Computed values

the Au monomer on monolayer MoTe2 was studied in transition-state theory on rev-vdW-DF2 with r²SCAN+rVV10's prefactor (remark: the same calculation in r2SCAN+rVV10 missed its lab check on barriers), where its rate per path of hopping in the easiest direction (25 °C) equals 5.6e+09 s⁻¹, its rate per path of hopping in the easiest direction (100 °C) equals 1.7e+10 s⁻¹ and its rate per path of hopping in the easiest direction (250 °C) equals 6.3e+10 s⁻¹.